Simulation summary

DFT (PBEsol) gives a 3-atom Ir nanocluster on the (101) face of α-cristobalite SiO2 carrying 2.4 Me3SiO groups/nm² and 2.4 OH groups/nm² (non-reacted adsorption configuration) (remark: the same calculation in r2SCAN+rVV10 missed its lab check; may include a change of the surface itself; an atom lies within the surface; rests on an intact structure that is metastable against reacting with the surface) an energy of the heaped or upright form less the flat-lying form of 0.71 eV.